Relaxed structures from a DFT study of these cases:
- the Σ3 (110) twist grain boundary in bcc Mo; pulled along its normal at 0 K with the lateral lattice held, 39-site bicrystal 2.7 Å across at its narrowest with boundaries 15 Å apart
- a perfect crystal of bcc Mo; pulled normal to (110) at 0 K with the lateral lattice held and no shear, in its smallest cell

They can include metastable forms, forms that only their symmetry keeps from distorting, and reference structures, such as a clean host or a free molecule. Many lattices were held, and may come from another functional. Learned potentials proposed many of the starting structures, and made any amorphous part.

A periodic cell (39 Mo atoms), relaxed in r2SCAN with the lattice held, which leaves a tensile stress of 0.2 GPa along z:
39
Lattice="7.7286 0 0 0 2.7325 0 -1.2958 -1.0314 29.1419" pbc="T T T"
Mo 3.857 1.38 0.017
Mo 1.272 0.438 0.087
Mo 6.443 2.292 0.082
Mo 5.145 0.454 2.281
Mo -0.006 1.365 2.294
Mo 2.572 2.279 2.282
Mo 1.284 0.452 4.511
Mo 3.86 1.365 4.507
Mo 6.433 2.279 4.513
Mo 5.145 0.453 6.743
Mo -0.004 1.363 6.743
Mo 2.575 2.274 6.743
Mo 1.287 0.448 8.973
Mo 3.861 1.361 8.979
Mo 6.436 2.275 8.975
Mo 5.148 0.447 11.204
Mo -0.003 1.361 11.192
Mo 2.575 2.272 11.205
Mo 6.449 -0.446 13.399
Mo 1.278 0.433 13.403
Mo 3.864 1.349 13.469
Mo -0.001 1.32 15.703
Mo 5.142 -0.505 15.767
Mo 2.581 0.387 15.774
Mo 1.28 -0.509 17.97
Mo 6.438 0.396 17.969
Mo 3.861 1.309 17.979
Mo 5.148 -0.508 20.197
Mo 2.569 0.397 20.196
Mo -0.008 1.31 20.191
Mo 1.278 -0.514 22.431
Mo 6.434 0.399 22.437
Mo 3.857 1.313 22.432
Mo 2.566 0.401 24.649
Mo 5.146 -0.513 24.658
Mo -0.011 1.313 24.658
Mo 1.284 -0.518 26.861
Mo 6.427 0.386 26.924
Mo 3.845 1.324 26.854

A periodic cell (39 Mo atoms), relaxed in r2SCAN with the lattice held, which leaves a tensile stress of 11.9 GPa along z:
39
Lattice="7.7286 0 0 0 2.7325 0 -1.2958 -1.0314 30.0161" pbc="T T T"
Mo 3.859 1.371 0.02
Mo 1.279 0.43 0.093
Mo 6.442 2.284 0.086
Mo 5.148 0.447 2.355
Mo -0.003 1.358 2.365
Mo 2.576 2.271 2.357
Mo 1.286 0.446 4.646
Mo 3.862 1.359 4.644
Mo 6.437 2.272 4.648
Mo 5.148 0.448 6.945
Mo -0.002 1.359 6.945
Mo 2.576 2.269 6.946
Mo 1.287 0.445 9.242
Mo 3.862 1.358 9.247
Mo 6.438 2.271 9.244
Mo 5.148 0.446 11.534
Mo -0.002 1.36 11.525
Mo 2.576 2.271 11.534
Mo 6.445 -0.446 13.798
Mo 1.282 0.432 13.802
Mo 3.864 1.35 13.871
Mo 5.144 -0.508 16.245
Mo -0.002 1.315 16.178
Mo 2.578 0.382 16.252
Mo 1.281 -0.513 18.514
Mo 6.438 0.393 18.513
Mo 3.86 1.306 18.52
Mo 5.148 -0.511 20.804
Mo 2.57 0.396 20.803
Mo -0.007 1.308 20.8
Mo 1.281 -0.515 23.102
Mo 6.435 0.399 23.107
Mo 3.858 1.312 23.103
Mo 5.148 -0.513 25.392
Mo 2.568 0.401 25.386
Mo -0.009 1.313 25.394
Mo 1.284 -0.518 27.663
Mo 6.429 0.389 27.727
Mo 3.85 1.326 27.654

A periodic cell (39 Mo atoms), relaxed in r2SCAN with the lattice held, which leaves a tensile stress of 21.5 GPa along z:
39
Lattice="7.7286 0 0 0 2.7325 0 -1.2958 -1.0314 30.8904" pbc="T T T"
Mo 3.86 1.374 0.023
Mo 1.283 0.437 0.101
Mo 6.439 2.288 0.094
Mo 5.15 0.45 2.431
Mo 0 1.359 2.438
Mo 2.578 2.273 2.433
Mo 1.288 0.447 4.784
Mo 3.865 1.359 4.783
Mo 6.441 2.271 4.786
Mo 5.151 0.447 7.144
Mo 0.001 1.357 7.144
Mo 2.579 2.267 7.145
Mo 1.29 0.442 9.504
Mo 3.866 1.355 9.506
Mo 6.442 2.267 9.505
Mo 5.152 0.441 11.858
Mo 0.002 1.353 11.851
Mo 2.581 2.265 11.858
Mo 6.446 -0.458 14.19
Mo 1.29 0.424 14.191
Mo 3.868 1.347 14.268
Mo 0.001 1.333 16.643
Mo 5.152 -0.481 16.719
Mo 2.578 0.407 16.722
Mo 1.283 -0.494 19.055
Mo 6.441 0.413 19.056
Mo 3.863 1.326 19.061
Mo 5.149 -0.494 21.412
Mo 2.573 0.413 21.412
Mo -0.005 1.325 21.409
Mo 1.283 -0.501 23.767
Mo 6.437 0.412 23.771
Mo 3.859 1.324 23.768
Mo 5.149 -0.501 26.123
Mo 2.57 0.413 26.119
Mo -0.008 1.324 26.124
Mo 1.281 -0.511 28.465
Mo 6.43 0.398 28.536
Mo 3.854 1.335 28.456

A periodic cell (39 Mo atoms), relaxed in r2SCAN with the lattice held, which leaves a tensile stress of 28.6 GPa along z:
39
Lattice="7.7286 0 0 0 2.7325 0 -1.2958 -1.0314 31.7646" pbc="T T T"
Mo 3.863 1.38 0.023
Mo 1.289 0.451 0.108
Mo 6.439 2.299 0.104
Mo 5.151 0.46 2.508
Mo 0.001 1.37 2.513
Mo 2.58 2.283 2.51
Mo 1.289 0.458 4.926
Mo 3.866 1.37 4.928
Mo 6.442 2.282 4.927
Mo 5.151 0.458 7.344
Mo 0.001 1.367 7.344
Mo 2.579 2.277 7.345
Mo 1.288 0.452 9.761
Mo 3.865 1.365 9.761
Mo 6.443 2.276 9.761
Mo 5.151 0.451 12.178
Mo 0.001 1.363 12.175
Mo 2.58 2.274 12.18
Mo 6.442 -0.45 14.581
Mo 1.292 0.435 14.584
Mo 3.868 1.355 14.665
Mo 0.001 1.325 17.112
Mo 5.154 -0.491 17.192
Mo 2.575 0.396 17.197
Mo 1.284 -0.505 19.601
Mo 6.441 0.403 19.6
Mo 3.863 1.315 19.605
Mo 5.15 -0.504 22.022
Mo 2.575 0.403 22.022
Mo -0.003 1.314 22.02
Mo 1.286 -0.512 24.431
Mo 6.44 0.401 24.433
Mo 3.861 1.313 24.431
Mo 2.573 0.401 26.848
Mo 5.152 -0.512 26.852
Mo -0.005 1.312 26.853
Mo 1.282 -0.525 29.262
Mo 6.434 0.389 29.341
Mo 3.861 1.32 29.256

A periodic cell (39 Mo atoms), relaxed in r2SCAN with the lattice held, which leaves a tensile stress of 34.0 GPa along z:
39
Lattice="7.7286 0 0 0 2.7325 0 -1.2958 -1.0314 32.6389" pbc="T T T"
Mo 3.868 1.377 0.026
Mo 1.298 0.451 0.114
Mo 6.443 2.297 0.111
Mo 5.157 0.46 2.587
Mo 0.007 1.368 2.594
Mo 2.584 2.28 2.589
Mo 1.293 0.456 5.075
Mo 3.87 1.367 5.076
Mo 6.447 2.279 5.076
Mo 5.156 0.455 7.546
Mo 0.005 1.365 7.546
Mo 2.582 2.274 7.546
Mo 1.291 0.45 10.016
Mo 3.868 1.362 10.015
Mo 6.445 2.273 10.017
Mo 5.154 0.45 12.503
Mo 0.003 1.361 12.498
Mo 2.581 2.27 12.505
Mo 6.441 -0.455 14.979
Mo 1.296 0.432 14.98
Mo 3.87 1.353 15.066
Mo 0.003 1.324 17.588
Mo 5.157 -0.492 17.672
Mo 2.575 0.397 17.676
Mo 1.286 -0.507 20.149
Mo 6.442 0.404 20.148
Mo 3.864 1.314 20.155
Mo 5.152 -0.506 22.634
Mo 2.577 0.403 22.636
Mo -0.001 1.313 22.634
Mo 1.289 -0.514 25.097
Mo 6.442 0.4 25.096
Mo 3.864 1.311 25.095
Mo 5.156 -0.512 27.582
Mo 2.578 0.399 27.576
Mo 0 1.309 27.583
Mo 1.286 -0.527 30.059
Mo 6.439 0.389 30.143
Mo 3.868 1.317 30.054

A periodic cell (39 Mo atoms), relaxed in r2SCAN with the lattice held, which leaves a tensile stress of 37.9 GPa along z:
39
Lattice="7.7286 0 0 0 2.7325 0 -1.2958 -1.0314 33.5131" pbc="T T T"
Mo 3.866 1.383 0.02
Mo 1.297 0.46 0.119
Mo 6.439 2.305 0.118
Mo 5.156 0.467 2.654
Mo 0.005 1.375 2.665
Mo 2.582 2.285 2.656
Mo 1.292 0.462 5.213
Mo 3.869 1.373 5.214
Mo 6.446 2.285 5.214
Mo 5.155 0.46 7.746
Mo 0.004 1.37 7.746
Mo 2.581 2.279 7.745
Mo 1.292 0.455 10.277
Mo 3.868 1.366 10.277
Mo 6.445 2.277 10.278
Mo 5.155 0.454 12.835
Mo 0.004 1.364 12.826
Mo 2.582 2.272 12.836
Mo 6.441 -0.454 15.371
Mo 1.299 0.435 15.374
Mo 3.872 1.355 15.468
Mo 5.16 -0.498 18.148
Mo 0.006 1.317 18.056
Mo 2.575 0.392 18.152
Mo 1.289 -0.514 20.685
Mo 6.444 0.399 20.681
Mo 3.866 1.308 20.694
Mo 5.155 -0.512 23.238
Mo 2.579 0.397 23.241
Mo 0.001 1.307 23.24
Mo 1.289 -0.521 25.765
Mo 6.443 0.393 25.763
Mo 3.865 1.303 25.762
Mo 5.155 -0.519 28.318
Mo 2.578 0.392 28.308
Mo 0 1.301 28.322
Mo 1.283 -0.535 30.856
Mo 6.438 0.383 30.948
Mo 3.868 1.307 30.851

A periodic cell (39 Mo atoms), relaxed in r2SCAN with the lattice held, which leaves a tensile stress of 40.9 GPa along z:
39
Lattice="7.7286 0 0 0 2.7325 0 -1.2958 -1.0314 34.3874" pbc="T T T"
Mo 3.865 1.379 0.022
Mo 1.296 0.455 0.15
Mo 6.436 2.302 0.146
Mo 5.156 0.462 2.728
Mo 0.005 1.37 2.748
Mo 2.582 2.279 2.731
Mo 1.294 0.456 5.357
Mo 3.871 1.367 5.355
Mo 6.446 2.277 5.358
Mo 5.158 0.453 7.952
Mo 0.007 1.362 7.95
Mo 2.585 2.272 7.95
Mo 1.295 0.448 10.542
Mo 3.871 1.358 10.546
Mo 6.447 2.269 10.545
Mo 5.159 0.447 13.169
Mo 0.007 1.356 13.152
Mo 2.584 2.264 13.173
Mo 6.444 -0.462 15.752
Mo 1.304 0.425 15.754
Mo 3.876 1.347 15.876
Mo 0.008 1.315 18.526
Mo 5.164 -0.496 18.644
Mo 2.577 0.392 18.649
Mo 1.29 -0.514 21.224
Mo 6.445 0.399 21.219
Mo 3.868 1.308 21.245
Mo 0.001 1.307 23.849
Mo 5.156 -0.513 23.85
Mo 2.578 0.398 23.851
Mo 1.288 -0.519 26.437
Mo 6.443 0.393 26.438
Mo 3.866 1.303 26.434
Mo 2.577 0.393 29.043
Mo 5.155 -0.517 29.062
Mo 0 1.301 29.067
Mo 1.281 -0.534 31.644
Mo 3.868 1.31 31.64
Mo 6.436 0.387 31.761

A periodic cell (39 Mo atoms), relaxed in r2SCAN with the lattice held, which leaves a tensile stress of 41.5 GPa along z:
39
Lattice="7.7286 0 0 0 2.7325 0 -1.2958 -1.0314 34.606" pbc="T T T"
Mo 3.867 1.385 0.027
Mo 1.299 0.462 0.166
Mo 6.438 2.31 0.165
Mo 5.161 0.469 2.747
Mo 0.01 1.377 2.772
Mo 2.586 2.286 2.751
Mo 1.3 0.464 5.391
Mo 3.876 1.374 5.391
Mo 6.451 2.284 5.393
Mo 5.163 0.46 8
Mo 0.012 1.369 7.998
Mo 2.59 2.279 7.998
Mo 1.302 0.455 10.604
Mo 3.878 1.365 10.607
Mo 6.453 2.275 10.605
Mo 5.167 0.452 13.248
Mo 0.015 1.361 13.227
Mo 2.592 2.269 13.252
Mo 6.452 -0.457 15.834
Mo 1.312 0.428 15.835
Mo 3.884 1.352 15.971
Mo 0.014 1.317 18.647
Mo 5.171 -0.494 18.773
Mo 2.583 0.393 18.779
Mo 1.295 -0.513 21.359
Mo 6.45 0.401 21.353
Mo 3.872 1.309 21.382
Mo 5.161 -0.511 24.002
Mo 2.582 0.4 24.003
Mo 0.005 1.31 24.002
Mo 1.29 -0.518 26.601
Mo 6.446 0.394 26.603
Mo 3.869 1.303 26.601
Mo 5.156 -0.516 29.245
Mo 2.579 0.394 29.221
Mo 0.001 1.302 29.251
Mo 1.282 -0.534 31.831
Mo 3.87 1.312 31.826
Mo 6.438 0.388 31.956

A periodic cell (39 Mo atoms), relaxed in PBEsol with the lattice held, which leaves a tensile stress of 0.2 GPa along z:
39
Lattice="7.6715 0 0 0 2.7123 0 -1.2862 -1.0237 28.9265" pbc="T T T"
Mo 3.834 1.367 0.006
Mo 1.267 0.427 0.08
Mo 6.4 2.274 0.077
Mo 5.112 0.449 2.258
Mo 0 1.351 2.271
Mo 2.559 2.257 2.257
Mo 1.28 0.447 4.471
Mo 3.836 1.354 4.466
Mo 6.391 2.261 4.473
Mo 5.112 0.449 6.685
Mo 0 1.354 6.686
Mo 2.56 2.257 6.686
Mo 1.281 0.446 8.898
Mo 3.836 1.354 8.905
Mo 6.392 2.261 8.9
Mo 5.113 0.45 11.113
Mo 0 1.355 11.1
Mo 2.559 2.258 11.115
Mo 6.404 -0.432 13.291
Mo 1.271 0.433 13.295
Mo 3.838 1.34 13.365
Mo 5.105 -0.509 15.645
Mo 0.001 1.302 15.575
Mo 2.565 0.367 15.652
Mo 1.273 -0.517 17.83
Mo 6.393 0.385 17.828
Mo 3.835 1.289 17.841
Mo 5.114 -0.513 20.042
Mo 2.554 0.385 20.04
Mo -0.005 1.292 20.035
Mo 1.272 -0.518 22.256
Mo 6.39 0.389 22.264
Mo 3.832 1.295 22.258
Mo 5.112 -0.515 24.468
Mo 2.55 0.391 24.457
Mo -0.008 1.296 24.47
Mo 3.819 1.313 26.646
Mo 1.279 -0.523 26.653
Mo 6.383 0.377 26.723

A periodic cell (39 Mo atoms), relaxed in PBEsol with the lattice held, which leaves a tensile stress of 11.9 GPa along z:
39
Lattice="7.6715 0 0 0 2.7123 0 -1.2862 -1.0237 29.7943" pbc="T T T"
Mo 3.826 1.367 0.008
Mo 1.263 0.432 0.087
Mo 6.39 2.279 0.083
Mo 5.104 0.452 2.331
Mo -0.007 1.355 2.343
Mo 2.552 2.26 2.332
Mo 1.271 0.45 4.607
Mo 3.828 1.357 4.603
Mo 6.384 2.263 4.608
Mo 5.104 0.453 6.886
Mo -0.008 1.356 6.887
Mo 2.552 2.26 6.888
Mo 1.272 0.449 9.166
Mo 3.829 1.355 9.172
Mo 6.386 2.262 9.168
Mo 5.104 0.451 11.442
Mo -0.008 1.357 11.432
Mo 2.552 2.26 11.443
Mo 6.393 -0.432 13.687
Mo 1.266 0.434 13.692
Mo 3.83 1.344 13.766
Mo -0.007 1.303 16.046
Mo 5.1 -0.505 16.119
Mo 2.555 0.371 16.126
Mo 1.265 -0.515 18.37
Mo 6.385 0.387 18.368
Mo 3.826 1.292 18.378
Mo 5.104 -0.512 20.645
Mo 2.545 0.388 20.643
Mo -0.013 1.294 20.638
Mo 1.264 -0.516 22.924
Mo 6.381 0.391 22.93
Mo 3.822 1.297 22.925
Mo 5.103 -0.513 25.199
Mo 2.542 0.393 25.19
Mo -0.017 1.297 25.2
Mo 1.268 -0.523 27.449
Mo 3.814 1.314 27.443
Mo 6.375 0.383 27.523

A periodic cell (39 Mo atoms), relaxed in PBEsol with the lattice held, which leaves a tensile stress of 21.8 GPa along z:
39
Lattice="7.6715 0 0 0 2.7123 0 -1.2862 -1.0237 30.6621" pbc="T T T"
Mo 3.826 1.365 0.012
Mo 1.267 0.436 0.098
Mo 6.387 2.28 0.095
Mo 5.104 0.453 2.408
Mo -0.007 1.356 2.418
Mo 2.553 2.26 2.41
Mo 1.27 0.451 4.747
Mo 3.828 1.356 4.744
Mo 6.385 2.263 4.748
Mo 5.104 0.452 7.088
Mo -0.008 1.355 7.089
Mo 2.551 2.258 7.09
Mo 1.271 0.447 9.431
Mo 3.827 1.354 9.434
Mo 6.385 2.259 9.432
Mo 5.102 0.45 11.768
Mo -0.009 1.355 11.761
Mo 2.551 2.257 11.77
Mo 6.388 -0.438 14.08
Mo 1.267 0.431 14.084
Mo 3.828 1.343 14.166
Mo -0.009 1.298 16.511
Mo 5.102 -0.507 16.592
Mo 2.55 0.367 16.599
Mo 1.263 -0.521 18.91
Mo 6.383 0.383 18.909
Mo 3.824 1.286 18.918
Mo 2.545 0.382 21.25
Mo -0.015 1.287 21.246
Mo 5.102 -0.518 21.251
Mo 1.265 -0.524 23.59
Mo 6.381 0.383 23.594
Mo 3.822 1.288 23.59
Mo 5.104 -0.521 25.93
Mo 2.543 0.383 25.922
Mo -0.016 1.288 25.931
Mo 1.266 -0.535 28.247
Mo 3.818 1.302 28.242
Mo 6.377 0.375 28.33

A periodic cell (39 Mo atoms), relaxed in PBEsol with the lattice held, which leaves a tensile stress of 29.2 GPa along z:
39
Lattice="7.6715 0 0 0 2.7123 0 -1.2862 -1.0237 31.5299" pbc="T T T"
Mo 3.826 1.366 0.01
Mo 1.27 0.443 0.104
Mo 6.384 2.284 0.102
Mo 5.103 0.457 2.482
Mo -0.008 1.359 2.49
Mo 2.551 2.262 2.483
Mo 1.268 0.453 4.885
Mo 3.826 1.358 4.884
Mo 6.384 2.264 4.886
Mo 5.102 0.452 7.286
Mo -0.01 1.355 7.286
Mo 2.549 2.258 7.288
Mo 1.268 0.445 9.687
Mo 3.825 1.352 9.689
Mo 6.383 2.257 9.688
Mo 5.1 0.446 12.09
Mo -0.012 1.35 12.082
Mo 2.548 2.252 12.091
Mo 6.383 -0.446 14.468
Mo 1.268 0.424 14.471
Mo 3.827 1.338 14.562
Mo -0.011 1.296 16.973
Mo 5.103 -0.507 17.063
Mo 2.546 0.368 17.068
Mo 1.263 -0.525 19.447
Mo 6.382 0.381 19.446
Mo 3.823 1.283 19.456
Mo 5.102 -0.523 21.854
Mo 2.545 0.377 21.853
Mo -0.014 1.282 21.85
Mo 1.265 -0.532 24.249
Mo 3.822 1.28 24.248
Mo 6.382 0.375 24.252
Mo 2.545 0.373 26.646
Mo 5.105 -0.53 26.655
Mo -0.015 1.277 26.655
Mo 1.264 -0.55 29.039
Mo 3.82 1.288 29.035
Mo 6.378 0.365 29.13

A periodic cell (39 Mo atoms), relaxed in PBEsol with the lattice held, which leaves a tensile stress of 34.5 GPa along z:
39
Lattice="7.6715 0 0 0 2.7123 0 -1.2862 -1.0237 32.3977" pbc="T T T"
Mo 3.83 1.367 0.007
Mo 1.276 0.445 0.107
Mo 6.386 2.284 0.107
Mo 5.106 0.458 2.555
Mo -0.006 1.359 2.564
Mo 2.553 2.261 2.555
Mo 1.271 0.451 5.026
Mo 3.828 1.356 5.026
Mo 6.386 2.262 5.028
Mo 5.105 0.45 7.484
Mo -0.008 1.353 7.484
Mo 2.551 2.255 7.485
Mo 1.27 0.442 9.941
Mo 3.827 1.348 9.943
Mo 6.385 2.253 9.942
Mo 5.104 0.443 12.413
Mo -0.009 1.346 12.404
Mo 2.55 2.246 12.415
Mo 6.384 -0.453 14.862
Mo 1.273 0.419 14.862
Mo 3.829 1.335 14.961
Mo -0.009 1.301 17.44
Mo 5.106 -0.5 17.538
Mo 2.547 0.375 17.541
Mo 1.265 -0.521 19.987
Mo 6.384 0.387 19.987
Mo 3.825 1.288 19.997
Mo 5.104 -0.518 22.459
Mo 2.548 0.383 22.459
Mo -0.012 1.288 22.457
Mo 1.268 -0.527 24.909
Mo 6.384 0.38 24.91
Mo 3.825 1.284 24.906
Mo 5.107 -0.524 27.379
Mo 2.548 0.378 27.369
Mo -0.012 1.28 27.38
Mo 1.266 -0.544 29.829
Mo 3.826 1.292 29.826
Mo 6.381 0.369 29.926

A periodic cell (39 Mo atoms), relaxed in PBEsol with the lattice held, which leaves a tensile stress of 38.5 GPa along z:
39
Lattice="7.6715 0 0 0 2.7123 0 -1.2862 -1.0237 33.2655" pbc="T T T"
Mo 3.827 1.364 0.002
Mo 1.274 0.444 0.111
Mo 6.382 2.281 0.112
Mo 5.105 0.455 2.618
Mo -0.007 1.355 2.632
Mo 2.551 2.257 2.62
Mo 1.271 0.448 5.161
Mo 3.828 1.353 5.16
Mo 6.386 2.258 5.162
Mo 5.106 0.446 7.682
Mo -0.007 1.348 7.681
Mo 2.551 2.251 7.681
Mo 1.272 0.439 10.2
Mo 3.829 1.344 10.201
Mo 6.387 2.249 10.202
Mo 5.107 0.439 12.742
Mo -0.006 1.341 12.73
Mo 2.553 2.24 12.744
Mo 6.385 -0.461 15.25
Mo 1.277 0.414 15.251
Mo 3.832 1.331 15.359
Mo -0.005 1.298 17.904
Mo 5.111 -0.501 18.01
Mo 2.548 0.377 18.011
Mo 1.27 -0.522 20.518
Mo 6.387 0.389 20.515
Mo 3.828 1.289 20.531
Mo 5.108 -0.518 23.057
Mo 2.551 0.383 23.06
Mo -0.008 1.287 23.058
Mo 1.27 -0.528 25.571
Mo 6.386 0.38 25.57
Mo 3.828 1.284 25.569
Mo 5.108 -0.524 28.11
Mo 2.549 0.378 28.097
Mo -0.01 1.278 28.112
Mo 1.265 -0.545 30.618
Mo 3.827 1.29 30.615
Mo 6.381 0.368 30.725

A periodic cell (39 Mo atoms), relaxed in PBEsol with the lattice held, which leaves a tensile stress of 41.7 GPa along z:
39
Lattice="7.6715 0 0 0 2.7123 0 -1.2862 -1.0237 34.1333" pbc="T T T"
Mo 3.826 1.361 0.002
Mo 1.274 0.442 0.137
Mo 6.38 2.278 0.135
Mo 5.105 0.451 2.688
Mo -0.007 1.351 2.71
Mo 2.551 2.252 2.691
Mo 1.272 0.443 5.299
Mo 3.829 1.348 5.301
Mo 6.385 2.252 5.303
Mo 5.105 0.441 7.883
Mo -0.007 1.343 7.88
Mo 2.551 2.245 7.88
Mo 1.271 0.433 10.462
Mo 3.828 1.338 10.462
Mo 6.385 2.243 10.464
Mo 5.107 0.434 13.07
Mo -0.007 1.335 13.053
Mo 2.552 2.234 13.073
Mo 6.384 -0.467 15.628
Mo 1.278 0.409 15.627
Mo 3.832 1.326 15.763
Mo -0.007 1.3 18.368
Mo 5.11 -0.497 18.5
Mo 2.545 0.38 18.501
Mo 6.384 0.393 21.048
Mo 1.267 -0.518 21.051
Mo 3.825 1.293 21.074
Mo 5.104 -0.514 23.662
Mo 2.545 0.387 23.662
Mo -0.013 1.291 23.662
Mo 1.265 -0.524 26.233
Mo 6.382 0.383 26.232
Mo 3.824 1.287 26.234
Mo 5.103 -0.521 28.843
Mo 2.545 0.381 28.822
Mo -0.015 1.281 28.846
Mo 1.26 -0.542 31.396
Mo 3.825 1.293 31.393
Mo 6.377 0.373 31.526

A periodic cell (39 Mo atoms), relaxed in PBEsol with the lattice held, which leaves a tensile stress of 42.2 GPa along z:
39
Lattice="7.6715 0 0 0 2.7123 0 -1.2862 -1.0237 34.3502" pbc="T T T"
Mo 3.832 1.369 0.007
Mo 1.28 0.451 0.153
Mo 6.385 2.286 0.153
Mo 5.111 0.461 2.709
Mo -0.002 1.36 2.735
Mo 2.556 2.261 2.715
Mo 1.277 0.452 5.338
Mo 3.834 1.357 5.339
Mo 6.391 2.261 5.34
Mo 5.11 0.45 7.935
Mo -0.002 1.351 7.933
Mo 2.557 2.254 7.932
Mo 1.276 0.442 10.525
Mo 3.833 1.346 10.527
Mo 6.39 2.251 10.528
Mo -0.002 1.343 13.131
Mo 5.111 0.441 13.152
Mo 2.557 2.243 13.155
Mo 6.389 -0.461 15.713
Mo 1.283 0.416 15.716
Mo 3.837 1.333 15.857
Mo 0 1.306 18.487
Mo 5.117 -0.49 18.625
Mo 2.552 0.387 18.627
Mo 1.274 -0.511 21.185
Mo 6.392 0.4 21.181
Mo 3.832 1.299 21.208
Mo 5.112 -0.507 23.812
Mo 2.553 0.394 23.811
Mo -0.005 1.298 23.814
Mo 1.273 -0.517 26.397
Mo 6.39 0.391 26.396
Mo 3.832 1.294 26.398
Mo 5.111 -0.513 29.025
Mo 2.552 0.389 28.999
Mo -0.007 1.289 29.026
Mo 1.266 -0.533 31.58
Mo 3.831 1.301 31.583
Mo 6.383 0.383 31.713

A periodic cell (39 Mo atoms), relaxed in RPBE with the lattice held, which leaves a tensile stress of 0.1 GPa along z:
39
Lattice="7.7826 0 0 0 2.7516 0 -1.3048 -1.0386 29.3456" pbc="T T T"
Mo 3.884 1.38 0.011
Mo 1.281 0.426 0.085
Mo 6.489 2.297 0.08
Mo 5.181 0.448 2.292
Mo -0.005 1.363 2.306
Mo 2.591 2.282 2.294
Mo 1.293 0.443 4.538
Mo 3.887 1.364 4.534
Mo 6.479 2.284 4.54
Mo 5.181 0.444 6.785
Mo -0.004 1.362 6.785
Mo 2.593 2.279 6.785
Mo 1.297 0.44 9.03
Mo 3.889 1.361 9.037
Mo 6.482 2.281 9.032
Mo 5.184 0.442 11.277
Mo -0.002 1.36 11.263
Mo 2.594 2.277 11.277
Mo 6.495 -0.456 13.486
Mo 1.286 0.425 13.489
Mo 3.89 1.349 13.56
Mo -0.002 1.325 15.805
Mo 5.177 -0.51 15.875
Mo 2.601 0.384 15.881
Mo 1.289 -0.517 18.091
Mo 6.484 0.396 18.09
Mo 3.888 1.315 18.101
Mo 5.185 -0.513 20.333
Mo 2.588 0.398 20.332
Mo -0.007 1.317 20.327
Mo 1.289 -0.52 22.581
Mo 6.481 0.401 22.588
Mo 3.885 1.321 22.583
Mo 5.184 -0.516 24.824
Mo 2.585 0.404 24.814
Mo -0.01 1.321 24.825
Mo 1.295 -0.523 27.042
Mo 3.872 1.336 27.034
Mo 6.473 0.387 27.109

A periodic cell (39 Mo atoms), relaxed in RPBE with the lattice held, which leaves a tensile stress of 10.7 GPa along z:
39
Lattice="7.7826 0 0 0 2.7516 0 -1.3048 -1.0386 30.2259" pbc="T T T"
Mo 3.884 1.376 0.013
Mo 1.284 0.425 0.091
Mo 6.486 2.295 0.085
Mo 5.182 0.446 2.367
Mo -0.004 1.361 2.378
Mo 2.592 2.28 2.369
Mo 1.293 0.443 4.675
Mo 3.887 1.363 4.671
Mo 6.48 2.283 4.676
Mo 5.181 0.446 6.988
Mo -0.005 1.363 6.988
Mo 2.592 2.279 6.989
Mo 1.293 0.443 9.301
Mo 3.886 1.363 9.305
Mo 6.481 2.282 9.302
Mo 5.181 0.446 11.609
Mo -0.006 1.365 11.599
Mo 2.591 2.281 11.61
Mo 6.487 -0.452 13.886
Mo 1.286 0.43 13.891
Mo 3.887 1.356 13.965
Mo -0.006 1.323 16.282
Mo 5.175 -0.51 16.355
Mo 2.592 0.383 16.362
Mo 1.285 -0.518 18.638
Mo 6.479 0.397 18.637
Mo 3.883 1.315 18.646
Mo 5.179 -0.515 20.945
Mo 2.584 0.398 20.944
Mo -0.012 1.317 20.94
Mo 1.285 -0.519 23.258
Mo 6.476 0.401 23.264
Mo 3.88 1.32 23.259
Mo 5.18 -0.516 25.565
Mo 2.581 0.404 25.557
Mo -0.014 1.321 25.566
Mo 1.29 -0.522 27.849
Mo 3.872 1.337 27.84
Mo 6.47 0.391 27.92

A periodic cell (39 Mo atoms), relaxed in RPBE with the lattice held, which leaves a tensile stress of 19.4 GPa along z:
39
Lattice="7.7826 0 0 0 2.7516 0 -1.3048 -1.0386 31.1063" pbc="T T T"
Mo 3.889 1.373 0.012
Mo 1.293 0.43 0.099
Mo 6.487 2.297 0.093
Mo 5.186 0.446 2.441
Mo 2.597 2.28 2.443
Mo 0 1.361 2.451
Mo 1.295 0.444 4.813
Mo 3.89 1.363 4.811
Mo 6.484 2.282 4.814
Mo 5.184 0.445 7.188
Mo -0.002 1.362 7.189
Mo 2.595 2.278 7.19
Mo 1.294 0.442 9.565
Mo 3.889 1.361 9.568
Mo 6.483 2.28 9.566
Mo 5.182 0.444 11.935
Mo -0.004 1.361 11.928
Mo 2.594 2.278 11.937
Mo 6.486 -0.459 14.28
Mo 1.292 0.426 14.283
Mo 3.89 1.354 14.366
Mo -0.003 1.324 16.75
Mo 5.182 -0.505 16.832
Mo 2.593 0.385 16.837
Mo 1.289 -0.518 19.182
Mo 6.483 0.398 19.182
Mo 3.886 1.315 19.19
Mo 5.183 -0.515 21.555
Mo 2.589 0.397 21.555
Mo -0.007 1.316 21.552
Mo 1.29 -0.522 23.928
Mo 6.481 0.398 23.932
Mo 3.885 1.317 23.929
Mo 5.186 -0.519 26.301
Mo 2.588 0.399 26.294
Mo -0.008 1.316 26.303
Mo 3.881 1.331 28.646
Mo 1.292 -0.531 28.654
Mo 6.475 0.387 28.733
